Calculated properties

Formula & Space group & Case & Theory & Remark & Result \\
\hline
amorphous InGaZnO4 & - & O atom (bonded to 2 In and 1 Ga; 3.89 Å from the defect) at interstitial H (charge -1; as a hydroxyl; nearest metals Ga at 2.4 Å, Zn at 2.6 Å, In at 2.8 Å, Ga at 3.1 Å and Zn at 3.3 Å) & LAK on r²SCAN geometries & such values missed their lab check; a learned potential made the glass; metals trap two of the electrons, and in HSE06 such forms are almost never as stable as charge +1; includes a lasting rearrangement of the glass; the sign means little, as η is near 1 & ¹⁷O quadrupole coupling constant (C_Q) -3.69 MHz \\
β-silicon nitride & #176 & manganese at the silicon position, q = 0, S = 3/2, approximate Cs symmetry & DD-PBE0 on HSE06 geometries & - & total spin population on the Mn atoms 2.80 electrons; total spin population on the N atoms 0.11 electrons; total spin population on the Si atoms 0.08 electrons \\
cation-codoped polar orthorhombic ZrO2 containing Ca (3.12% of cation sites) and Ta (6.25% of cation sites) & - & fully relaxed Zr29Ta2CaO64 supercell, one special quasi-random structure & HSE06 on r²SCAN+rVV10 geometries & not checked against measurements & computed band gap E_g (counting any defect levels) 5.24 eV \\
beryllium oxide & #186 & I2-type BSF on (0001) & LDA on r²SCAN geometries & the same calculation in r2SCAN missed its lab check & fault energy per unit area 65.9 mJ/m² \\
gas-phase ion-pair formation e⁻ + Sn(nBu)Cl3 → Sn(nBu)Cl2⁺ + Cl⁻ + e⁻ & - & - & B2GP-PLYP-D3(BJ)//ωB97X-D3(BJ) & not checked against measurements & thermochemical threshold at 0 K 7.52 eV \\
amorphous Al2O3 with 7.2 OH per nm² & - & O atom (bonded to C and Ti; accepting an H bond from O; one of 3 alike) of intact adsorbed Ti(OMe)4, coverage 0.90 per nm² & r²SCAN on r²SCAN+rVV10 geometries & one small patch, and a learned potential made the glass; the surface is metastable, as it has a lower form & ground-state Bader charge of O -1.15 e; Bader charge on core-ionised O, counting the hole's positive charge -0.70 e; adsorbate's uptake of Bader electrons in response to core ionisation (overstates the charge transfer) 0.12; highest minus lowest initial-state O 1s core-level shift (CLS) among like atoms 0.39 eV \\
gas-phase reaction SiH(CH3)3 → Si(CH3)2 + CH4 & - & - & r²SCAN-D4//PBE0-D3(BJ) & the same calculation in ωB97M-V missed its lab check on main-group barriers & ΔH‡ at 298 K for one step 299.0 kJ mol⁻¹ \\
gas-phase ion-pair formation e⁻ + SiF3(NHtBu) → SiF2(NHtBu)⁺ + F⁻ + e⁻ & - & - & ωB97M-V//ωB97X-D3(BJ) & not checked against measurements & thermochemical threshold at 0 K 10.64 eV \\
protonation of adsorbed acac by HCOOH* to form Hacac* and HCOO* on Mo(321) & - & Hacac: acetylacetone (enol), acac: acetylacetonate & r²SCAN+rVV10//rev-vdW-DF2 & not checked against measurements & reaction energy at infinite separation of the adsorbed species -0.12 eV \\
gaseous Ni(PF3)2 & - & name: bis(trifluorophosphine)nickel & B2GP-PLYP-D3(BJ)//ωB97X-D3(BJ) & not checked against measurements; the double hybrid and the other functionals disagree & vertical ionization energy 9.52 eV; first adiabatic ionization energy 8.65 eV \\
α-cristobalite SiO2(101) with a single-silanol density of 4.9 nm⁻² & - & band of the O-H stretch of weakly hydrogen-bonded OH bonded to Si (one mode per cell) at the reacting site after the step Mo(CO)6 → Mo(CO)5* + CO, cell covering 1.6 square nanometres & DFT (PBEsol) & not checked against measurements; the product may have lower forms; rough, from few k-points & IR intensity per cell summed over both in-plane directions 130 km/mol \\
bare TiN(100) & - & MoOF4 adsorbed on a full inhibitor layer of acetylacetone (enol) (bound by Hacac → C5H7O2* + ½ H2; 3.4 per nm²), 1.78 nm² cell, gas at 10 Pa & transition-state theory on rev-vdW-DF2//r²SCAN+rVV10 & not checked against measurements; each molecule is taken to wait as the bound ion; its electronic state is in doubt; the adsorbed precursor is ionized, so this holds only at about one per cell; with estimated vibrations & log10 of the equilibrium fractional coverage of the molecular (non-dissociated) precursor state at 400 °C, ignoring its reactions -2.1 \\